First-principles data

With PBE0@PBE, we obtain for a 2D form of WSe2 (on the lattice of WS2) a calculated band gap of 2.61 eV.
Calculations on anatase TiO2 [I41/amd] (at 4.5 GPa) with PW91 yield a calculated band gap of 2.08 eV. As measured, TiO2 (anatase, I41/amd) at ambient pressure has a band gap of 3.2 eV.